DFT results

Compound, Symmetry, System, Theory, Distance between Re and its nearest neighbor As in the +1 charge state [Å], Displacement of Re from the lattice site in charge state +1 [Å], Distance between Re and its nearest neighbor As in the 0 charge state [Å], Displacement of Re from the lattice site in charge state 0 [Å]
ordered Ga0.875Al0.125As, No. 216, "Re dopant on a Ga site (ReGa), ordered alloy, Wyckoff position 4a, coordinated by 4 As at an average distance of 2.46 Å", HSE, 2.40, 0.03, 2.39, 0.00